Computed values

When HfTi3O8 [P-42m] (on the lattice of HfZr3O8) is calculated with HSE, the calculated lowest direct band-gap energy E_dir is 3.566 eV.
We ran GGA-PBE on KLaO6Sn2 [P4/mmm] ((001) plane strained biaxially by +0.5%) and found that its calculated lowest direct band-gap energy E_dir is 1.605 eV.
When CF5Y3 [P-62m] (at 2 gigapascals) is calculated with GLLB-SC, the calculated lowest direct band-gap energy E_dir is 2.672 eV.
We ran WC on Li8SnO6 [R-3] and found that its calculated lowest direct band-gap energy E_dir is 4.037 eV.